{"formula": "Ba1 Se1 Te1", "sg": "Fmmm", "case": "(010) in-plane biaxial strain of -0.5%", "xc": "PBEsol", "strain-induced change in total energy [meV atom⁻¹]": 0.655, "mean biaxial stress (tension positive) [GPa]": -0.466}
{"formula": "ordered Si₀.₅Ge₀.₅", "sg": "P3m1", "case": "(0001) in-plane biaxial strain of +1.5%", "xc": "Tersoff (force field)", "strain-induced change in total energy [meV atom⁻¹]": 5.848, "mean biaxial stress (tension positive) [GPa]": 2.869}
{"formula": "Ge4 Pb1 Si4 Sn3", "sg": "Cm", "case": "[010] axis strained by +1%, remaining dimensions unchanged", "xc": "rev-vdW-DF2", "electronic density of states near the Fermi level (within about 0.4 eV) [states/eV per atom]": 0.067}
{"formula": "ordered In₀.₅Al₀.₅N", "sg": "P3m1", "xc": "GW (G0W0@PBE)", "theoretical bandgap energy [eV]": 1.53, "lab value": "In0.5Al0.5N (alloy, wurtzite, P63mc): optical gap = 2.56 eV (film, sputtered on sapphire, degenerate n-type 10^20-10^21 cm-3, Burstein-Moss shifted)"}
{"formula": "Mo1 Re1 S8 Sn2", "sg": "P3m1", "case": "(0001) in-plane biaxial strain of -1.5%", "xc": "LDA", "electronic density of states near the Fermi level (within about 0.4 eV) [states/eV per atom]": 0.284}
{"formula": "Ni2GeSi", "sg": "Pmc21", "case": "+3% biaxial strain in the (001) plane, other dimensions held", "xc": "LDA", "electronic density of states near the Fermi level (within about 0.2 eV) [states/eV per atom]": 0.313, "strain-induced change in total energy [meV atom⁻¹]": 23.98, "mean biaxial stress (tension positive) [GPa]": 10.04}
{"formula": "In6 S1 Se5", "case": "2D sheet, -1% uniaxial strain along the shortest lattice vector", "xc": "r²SCAN", "strain-induced change in total energy [meV atom⁻¹]": 0.600, "uniaxial membrane stress (negative in compression) [N/m]": -0.559}
{"formula": "Al5 As3 In1 P3", "sg": "Cm", "xc": "GFN1-xTB (tight binding)", "K0 [GPa]": 65}
{"formula": "rock-salt AlP", "sg": "Fm-3m", "xc": "PET-MAD-S 1.6 (machine-learned potential)", "polycrystalline shear modulus in the Voigt-Reuss-Hill approximation [GPa]": 65.23, "VRH Young's modulus [GPa]": 162.1, "single-crystal elastic constant C11 [GPa]": 200.5, "single-crystal elastic constant C12 [GPa]": 56.88, "single-crystal elastic constant C44 [GPa]": 61.16}
{"formula": "Ge1 Li2 S3", "sg": "Cc", "xc": "PBE+D3(BJ)", "remark": "doubtful", "hole eff. mass (directional harmonic avg.) [m_0]": 0.837}
{"formula": "Sn3Se2S4", "sg": "P-1", "xc": "PET-OMAD-S+D3(BJ) (machine-learned potential)", "average volume per atom [Å³/atom]": 21.9}
{"formula": "Hf2 Se6 Ta1", "case": "2D sheet, +0.8% in-plane biaxial strain", "xc": "MACE-MPA-0 (machine-learned potential)", "strain-induced change in total energy [meV atom⁻¹]": 1.088, "mean in-plane stress (σxx + σyy)/2 (negative in compression) [N/m]": 0.538}
{"formula": "B1 Ga1 Sb2", "sg": "R3m", "xc": "PBEsol", "remark": "without LO-TO splitting", "highest optical phonon frequency at Γ [cm^-1]": 549}
{"formula": "ordered Sn₀.₅Ge₀.₂₅Si₀.₂₅", "sg": "P3m1", "xc": "WC", "enthalpy of formation [eV per atom]": 0.09}
{"formula": "Cu1 Na1 Se1", "sg": "P4/nmm", "case": "-1% uniaxial strain parallel to [110]", "xc": "CHGNet 0.3.0 (machine-learned potential)", "strain-induced change in total energy [meV atom⁻¹]": 0.158, "σ_uniaxial (tensile > 0) [GPa]": -0.263}
{"formula": "Ga1 N4 Y3", "sg": "R-3m", "xc": "PBE", "average volume per atom [Å³/atom]": 13.5}